Crystal & Symmetry & System & Functional & Result \\
\hline
ordered LaCuGe0.5Sn0.5 & P-6m2 & - & PET-MAD-S 1.6 (machine-learned potential) & elastic constant C44 37.87 GPa; Poisson's ratio (Hill average) 0.274; longitudinal speed of sound in a polycrystal 4.055 km/s; transverse speed of sound in a polycrystal 2.264 km/s; elastic Debye temperature 261.6 K \\
Sc4PdZnGa2 & R-3m & (11-20) surface, 11.7 Å film & r²SCAN & mean distance to the nearest neighbour 2.793 Å; distance between the film's outermost nuclei 9.636 Å; shortest distance between two atoms 2.630 Å \\